Fe₅Si [P3̄m1], (101̄0) slab, 6.8 Å thick layer by HSE06 (remark: doubtful) → work function 4.21 eV
Pt₇Sc₃Si₄ [P1̄], zirconium at the scandium position (ZrSc) (16-fold site), on 1 of 6 sublattice sites by HISS → density of states within about 0.4 eV of the Fermi level 0.295 states/eV per atom
ordered Zr₀.₅Ti₀.₅Ge₂O₆ [C2], neutral germanium vacancy (VGe) (site 1 of 2), 36-atom supercell by r2SCAN+D3(BJ) → net spin moment of the cell 2 μB, largest spin moment on one atom 0.531 μB
PbPd₂Sc₂ [P4/mbm] by r2SCAN → elastic constant C33 141.8 GPa, elastic constant C44 35.02 GPa, Poisson's ratio (Hill average) 0.348, longitudinal speed of sound in a polycrystal 4.149 km/s, transverse speed of sound in a polycrystal 2.001 km/s, elastic Debye temperature 248.9 K